Simulation summary

[PBEsol] LaScAl₂ (P4/mmm): DOS within ~0.4 eV of EF = 0.610 states/eV per atom, GH = 38.18 GPa, aggregate Young's modulus Y (VRH) = 95.78 GPa, second-order elastic constant C11 = 80.00 GPa, second-order elastic constant C12 = 56.41 GPa, second-order elastic constant C13 = 51.92 GPa
[r2SCAN+D3(BJ)-ATM] Li3SrNb4O12 (Im-3), N substituting for O, 1 in 24: energy of substitution = 3.2 eV
[r2SCAN] CdAg₁₁Al₂₀ (I4̄m2): lattice parameter along the a axis = 8.099 Å, lattice parameter c = 16.28 Å
[PBEsol] Y₂GeSb, (001) slab, thickness: approx. 8 Å, indexing: ordered cell, substitution: La for outermost Y: average distance from each atom to its closest neighbor = 2.885 Å, vertical height h between the lowest and highest atoms = 6.934 Å, shortest interatomic distance between a substituted site and the remainder of the film = 3.084 Å